crystal, space group, case, method, result
WTe2, -, "sheet, -0.8% biaxial strain in its plane", PBEsol, strain energy 1.752 meV per atom; mean in-plane stress (σxx + σyy)/2 (negative in compression) -0.955 N/m
MgCd₂ZnTe₄, Cm, +1.5% shear strain between [100] and [010], r2SCAN, conduction-band effective mass 0.13 m_0